dehydrated amorphous SiO2 with strained, exposed Si sites and 1.4 free OH/nm², N atom (bonded to 2 C and Hf; accepting an H bond from O) of intact adsorbed Hf(NEtMe)4, areal coverage of 0.69 per square nanometer by r2SCAN+rVV10 (remark: one small patch, and a learned potential made the glass; the surface is metastable, as it has a lower form; at best metastable, as a reacted form is lower) => d_min(N–C) 1.47 Å, maximum bond distance r_max(N–C) 1.48 Å, length of the N–Hf bond 2.07 Å, acceptor···H separation in the H bond accepted from O–H 1.92 Å, height h above the top non-H atom of the adsorbate-free slab 0.6 Å